First-principles data

formula	case	theory	calculated minimum direct band gap [eV]	experiment
15R-ZnS	under 12 GPa pressure	r2SCAN	3.408	ZnS (sphalerite, F-43m) at ambient pressure: band gap 3.6 eV (at Γ)